DFT results

Formula  Case  Method  Remark  Layer 2 character of the conduction-band minimum (bottom layer = 1) [%]  Layer 3 character of the conduction-band minimum (bottom layer = 1) [%]
a stack of MoSe2, WSe2 and WSe2 (bottom to top) in AbA CaC AcA stacking  sites lettered from the bottom, anions in capitals, strained to a common lattice  HSE06 on r2SCAN+rVV10 geometries  not checked against measurements  0.00  0.00